First-principles data

Task: estimate the r2SCAN with semicore states result for a Ga atom (bonded to 5 O at 1.83 to 2.00 Å) in In-Ga-Zn oxide (amorphous, 2:3:1 metal atomic ratio) (non-defective cell, melt-quench realization 6) (remark: such values missed their lab check; a learned potential made the glass).
Answer: ⁷¹Ga QCC (C_Q) -11.3 MHz

Q: What does r2SCAN with semicore states give for a Ga atom (bonded to 4 O at 1.82 to 1.92 Å) in a-Ga-Zn-O (cation ratio Ga:Zn = 5:1) (non-defective cell, melt-quench realization 4) (remark: such values missed their lab check; a learned potential made the glass)?
A: The ⁷¹Ga QCC (C_Q) is 19.5 MHz.

Q: What does r2SCAN give for a Ga atom (bonded to 4 O and 1 H; to 5 O without the defect; 1.75 Å from the defect) at an O vacancy holding one H (charge -1; as H on metal; the missing O was bonded to 3 Ga; nearest metals Ga at 1.7 Å, Ga at 1.8 Å, Ga at 2.2 Å, In at 3.2 Å and Ga at 3.4 Å) in amorphous In-Ga oxide (In:Ga = 1:5) (remark: such values missed their lab check; a learned potential made the glass; metals trap two of the electrons, and in HSE06 such forms are almost never as stable as charge +1)?
A: The ⁷¹Ga QCC (C_Q) is 7.4 MHz and the quadrupole asymmetry parameter η is 0.22.

Q: What does r2SCAN with semicore states give for a Ga atom (bonded to 4 O at 1.83 to 1.93 Å) in amorphous In-Ga-Zn oxide (In:Ga:Zn = 1:4:1) (defect-free, quenched sample 4) (remark: such values missed their lab check; a learned potential made the glass)?
A: The ⁷¹Ga QCC (C_Q) is 19.7 MHz.

Task: estimate the HSE06 on r2SCAN geometries result for a Ga atom (bonded to 4 O; 3.48 Å from the defect) at interstitial H (charge -1; as H on metal; nearest metals Zn at 1.7 Å, Ga at 1.7 Å, Ga at 2.8 Å, Ga at 3.0 Å and Ga at 3.4 Å) in amorphous Ga-Zn oxide (Ga:Zn = 2:1) (remark: such values missed their lab check; a learned potential made the glass; usually not the lowest form at this charge).
Answer: ⁷¹Ga QCC (C_Q) -18.2 MHz

Q: What does HSE06 on r2SCAN geometries give for a Ga atom (bonded to 4 O; 3.04 Å from the defect) at interstitial H (charge +1; as a hydroxyl; nearest metals Ga at 2.4 Å, Ga at 2.5 Å, Zn at 2.8 Å, Zn at 2.8 Å and Ga at 3.0 Å) in a-Ga-Zn-O (cation ratio Ga:Zn = 1:1) (remark: such values missed their lab check; a learned potential made the glass)?
A: The ⁷¹Ga QCC (C_Q) is 12.8 MHz.

Task: estimate the LAK on r2SCAN geometries result for a Ga atom (bonded to 4 O; 3.90 Å from the defect) at interstitial H (charge +1; as a hydroxyl; nearest metals Ga at 2.4 Å, In at 2.6 Å, Ga at 3.1 Å, Ga at 3.2 Å and In at 3.2 Å) in a-In-Ga-O (cation ratio In:Ga = 1:2) (remark: such values missed their lab check; a learned potential made the glass; includes a lasting rearrangement of the glass).
Answer: ⁷¹Ga QCC (C_Q) -16.9 MHz

Q: What does LAK on r2SCAN geometries give for a Ga atom (bonded to 4 O; 2.98 Å from the defect) at interstitial H (charge -1; as H on metal; nearest metals Zn at 1.6 Å, Ga at 1.9 Å, Ga at 3.0 Å, Ga at 3.1 Å and Ga at 3.2 Å) in In-Ga-Zn oxide (amorphous, 1:2:1 metal atomic ratio) (remark: such values missed their lab check; a learned potential made the glass; usually not the lowest form at this charge)?
A: The ⁷¹Ga QCC (C_Q) is 17.9 MHz.